First-principles data

AcRuO<sub>4</sub>Cl (space group C2/m) / r²SCAN / formation energy -1.98 eV/atom
β′-Ni<sub>2</sub>TiAl / r²SCAN / volume 12.5 Å³/atom
K<sub>2</sub>PaNpSe<sub>4</sub> (space group P2/m) / r2SCAN+rVV10 / computed band gap with spin-orbit coupling 0.00 eV
stannite copper magnesium tin sulfide / r²SCAN / electron effective mass 0.20 m_e